crystal, system, functional, remark, result
aqueous cleavage of the Si-O bond of Si(OH)3-OSO2OH (a cluster model of SiO2 in sulfuric acid) by water (helped by NH3), "3 further explicit waters, etchant at 1 mol/L, associative path", ωB97M-V/SMD//B3LYP-D4, this method missed its lab check; the change with temperature is unreliable, ΔG‡ at 80 °C (maximum rise in G from the reactants or any prior minimum) 35.1 kJ/mol; common logarithm of the transition-state theory (TST) rate per bond per second in 1 molar etchant at 80 °C 7.7
bare m-HfO2(-111) surface, "etch step *OH + *OH → *O + H2O(g) (H2O forming from OH and a neighbouring OH; once the site has reacted with 2 HF), 1.31 nm² cell", r2SCAN+rVV10, the reference surface relaxed to a lower form; the saddle covers only a later part of the step, "O-H separation at the saddle point (bond formed in the reaction) 1.16 angstrom; oxygen-hydrogen distance in the transition-state geometry, for the bond that breaks 1.30 angstrom; O-Hf interatomic distance at the saddle point, shorter of two bonds the reaction breaks 2.12 angstrom; O–Hf distance at the saddle point, longer of two bonds broken by the reaction 3.36 angstrom; lower bound on ν‡, the imaginary frequency at the saddle point 922 cm^-1"